DFT results

1. Si (Fd-3m, #227), ordered alloy formed by replacing 1 out of every 16 Si atoms with Be, neutral Si15Be cell of symmetry F-43m, in shear on (111) along [11-2], other stresses relaxed: DFT (PBEsol) true shear stress at a shear strain of 21% 5.61 GPa, true shear stress at a shear strain of 24.5% 5.78 GPa, true shear stress at a shear strain of 28% 5.95 GPa, true shear stress at a shear strain of 31.5% 6.11 GPa, true shear stress at a shear strain of 35% 5.96 GPa
2. AlN (P63mc), ordered alloy with B on 1 of 8 Al sites, wurtzite structure, neutral Al7BN8 cell of symmetry P3m1, in shear on (10-10) along [-12-10], other stresses relaxed: RPBE (remark: past the peak, where the crystal may have given way) true shear stress at a shear strain of 13% 11.0 GPa
3. InP (F-43m, #216), ordered alloy formed by replacing 1 out of every 4 In atoms with Ga, neutral In3GaP4 cell of symmetry P-43m, in shear on (111) along [11-2], other stresses relaxed: RPBE true shear stress at a shear strain of 1.4% 0.38 GPa, true shear stress at a shear strain of 3.5% 0.91 GPa, true shear stress at a shear strain of 7% 1.73 GPa, true shear stress at a shear strain of 10.5% 2.43 GPa, true shear stress at a shear strain of 14% 3.03 GPa, true shear stress at a shear strain of 17.5% 3.52 GPa